DFT results

CuAgHgSnS$_{4}$ [#82] (ε$_{biax}$ = +1.5% in the (001) plane) was studied in DFT (r2SCAN), where its strain normal to the (001) plane equals -2.239 %.

Within DFT (r2SCAN), Sn$_{3}$Si$_{7}$ [#119] (ε$_{biax}$ = -0.5% in the (001) plane) is found to have a strain normal to the (001) plane of 0.409 %.

AgAlSiS$_{4}$ [#82] (ε$_{biax}$ = +1% in the (001) plane) was studied in DFT (r2SCAN), where its strain normal to the (001) plane equals -1.290 %.

Within hybrid DFT (HSE06), MgAg$_{2}$SnS$_{4}$ [#111] (ε$_{biax}$ = -2% in the (001) plane) is found to have a strain normal to the (001) plane of 2.626 %.

La$_{3}$ZnIn$_{2}$ [#123] (ε$_{biax}$ = +0.75% in the (001) plane) was studied in DFT (r2SCAN), where its strain normal to the (001) plane equals -0.890 %.

Within DFT (PBEsol), ScSnTe [#129] (ε$_{biax}$ = +0.5% in the (001) plane) is found to have a strain normal to the (001) plane of -0.320 %.

Zr2CuAs4 [P-4m2] (-0.75% biaxial strain in the (001) plane) was studied in DFT (r2SCAN), where its strain normal to the (001) plane equals 1.004 %.

Within hybrid DFT (HSE06), ZnIn$_{2}$Se$_{4}$ [#111] (ε$_{biax}$ = +1% in the (001) plane) is found to have a strain normal to the (001) plane of -1.120 %.

ZrTiSi [I4/mmm] (+1.2% biaxial strain in the (001) plane) was studied in DFT (r2SCAN), where its strain normal to the (001) plane equals -0.626 %.

Within DFT (r2SCAN), ScGaAl$_{2}$N$_{4}$ [#111] (ε$_{biax}$ = +0.5% in the (001) plane) is found to have a strain normal to the (001) plane of -0.613 %.

MgMnCo$_{2}$ [#123] (ε$_{biax}$ = -1.5% in the (001) plane) was studied in DFT (r2SCAN), where its strain normal to the (001) plane equals 1.522 %.

Within DFT (r2SCAN), V4CrFe [P4/mmm] (-1% biaxial strain in the (001) plane) is found to have a strain normal to the (001) plane of 0.800 %.